| crystal | symmetry | theory | remark | net magnetic moment [μB per atom] |
|---|---|---|---|---|
| Mo$_2$Ta$_2$W$_3$ | R$\bar{3}$m | r2SCAN meta-GGA | - | 0.00 |
| SrW3 | P21/m | r2SCAN meta-GGA | - | 0.00 |
| HfNi$_2$S$_6$Zr | P3m1 | r2SCAN+rVV10 | the magnetic order is undecided | 0.02 |
| Ag$_2$CaHfO$_4$ | P4$_2$/nnm | r2SCAN meta-GGA | - | 0.00 |
| FIrS | Pbcn | r2SCAN+rVV10 | - | 0.00 |
| CuAl2-type FeGe$_2$ | - | r2SCAN meta-GGA | - | 0.00 |
| CMg$_2$N$_2$O | R$\bar{3}$m | r2SCAN+rVV10 | - | 0.00 |
| CaFeO$_4$Ru | Pnma | r2SCAN+U | - | 0.00 |